At the anisotropic Eliashberg theory in PBEsol level, B1 Ba1 Ir2 P1 (space group I4mm) shows a superconducting critical temperature Tc (anisotropic Migdal–Eliashberg) of 0.0 K.
According to anisotropic Eliashberg theory in PBEsol, Y2PtZn intermetallic (space group Fm-3m) has a superconducting critical temperature Tc (anisotropic Migdal–Eliashberg) of 0.2 K.
At the anisotropic Eliashberg theory in PBEsol level, LiZr3P4 (lithium zirconium phosphide) (space group I4/mmm) shows a superconducting critical temperature Tc (anisotropic Migdal–Eliashberg) of 0.2 K.
According to anisotropic Eliashberg theory in PBEsol, YScS2 (yttrium scandium sulfide) (space group R-3m) has a superconducting critical temperature Tc (anisotropic Migdal–Eliashberg) of 4.4 K.
At the anisotropic Eliashberg theory in PBEsol level, ZrCd2Pb (space group P4/mmm) shows a superconducting critical temperature Tc (anisotropic Migdal–Eliashberg) of 0.2 K.
According to anisotropic Eliashberg theory in PBEsol, CaRhSi2 (calcium rhodium silicide) (space group Cmcm) has a superconducting critical temperature Tc (anisotropic Migdal–Eliashberg) of 4.6 K.
According to anisotropic Eliashberg theory in PBEsol, Lu2RuTl intermetallic (space group P4/mmm) has a superconducting critical temperature Tc (anisotropic Migdal–Eliashberg) of 0.0 K.
At the anisotropic Eliashberg theory in PBEsol level, ErNb3C4 (erbium niobium carbide) (space group R-3m) shows a superconducting critical temperature Tc (anisotropic Migdal–Eliashberg) of 18.1 K.
According to anisotropic Eliashberg theory in PBEsol, PtCuAl4 intermetallic (space group P4/mmm) has a superconducting critical temperature Tc (anisotropic Migdal–Eliashberg) of 0.0 K.
According to anisotropic Eliashberg theory in PBEsol, LaIr3Ga2 intermetallic (space group P6/mmm) has a superconducting critical temperature Tc (anisotropic Migdal–Eliashberg) of 10.5 K.
According to anisotropic Eliashberg theory in PBEsol, Ti2NbC3 (space group P63/mmc) has a superconducting critical temperature Tc (anisotropic Migdal–Eliashberg) of 12.5 K.
According to anisotropic Eliashberg theory in PBEsol, C15 CaAl2 (space group Fd-3m) has a superconducting critical temperature Tc (anisotropic Migdal–Eliashberg) of 0.0 K.
At the anisotropic Eliashberg theory in PBEsol level, Ac2IrTl4In4 (space group P4/mmm) shows a superconducting critical temperature Tc (anisotropic Migdal–Eliashberg) of 0.2 K.
According to anisotropic Eliashberg theory in PBEsol, PdAu3 intermetallic (space group I4/mmm) has a superconducting critical temperature Tc (anisotropic Migdal–Eliashberg) of 0.0 K.
At the anisotropic Eliashberg theory in PBEsol level, NbC (niobium carbide) (space group R-3m) shows a superconducting critical temperature Tc (anisotropic Migdal–Eliashberg) of 20.2 K. Experiment gives NbC (B1 (NaCl), Fm-3m) a superconducting temperature of 11.1 K (maximum reported, may be off-stoichiometric).
According to anisotropic Eliashberg theory in PBEsol, CdPo (space group Fm-3m) has a superconducting critical temperature Tc (anisotropic Migdal–Eliashberg) of 4.7 K.
According to anisotropic Eliashberg theory in PBEsol, LaRu3B2 (lanthanum ruthenium boride) (space group P6/mmm) has a superconducting critical temperature Tc (anisotropic Migdal–Eliashberg) of 3.7 K.
According to anisotropic Eliashberg theory in PBEsol, Th3ScPb3Bi intermetallic (space group R3m) has a superconducting critical temperature Tc (anisotropic Migdal–Eliashberg) of 0.0 K.
According to anisotropic Eliashberg theory in PBEsol, RaAgO2 (space group P4/mmm) has a superconducting critical temperature Tc (anisotropic Migdal–Eliashberg) of 0.0 K.
According to anisotropic Eliashberg theory in PBEsol, YCo2BeSi (yttrium cobalt beryllium silicide) (space group P4/mmm) has a superconducting critical temperature Tc (anisotropic Migdal–Eliashberg) of 0.0 K.
At the anisotropic Eliashberg theory in PBEsol level, Zr2NbIn intermetallic (space group P4/mmm) shows a superconducting critical temperature Tc (anisotropic Migdal–Eliashberg) of 4.6 K.
According to anisotropic Eliashberg theory in PBEsol, CaGa2 intermetallic (space group P6_3/mmc) has a superconducting critical temperature Tc (anisotropic Migdal–Eliashberg) of 0.0 K.
At the anisotropic Eliashberg theory in PBEsol level, Li2Al intermetallic (space group Cmcm) shows a superconducting critical temperature Tc (anisotropic Migdal–Eliashberg) of 0.0 K.
At the anisotropic Eliashberg theory in PBEsol level, Li2RhGa (space group F-43m) shows a superconducting critical temperature Tc (anisotropic Migdal–Eliashberg) of 0.0 K.